formula  space group  functional  refractive index at 6° from [001] at a wavelength of 589 nm  b-axis refractive index at 589 nm  refractive index nearly perpendicular to (100) at a wavelength of 589 nm
monoclinic ordered Bi2Se0.5S2.5  C2/m  r²SCAN shifted to the HSE06 gap with spin–orbit coupling  3.89  4.18  4.29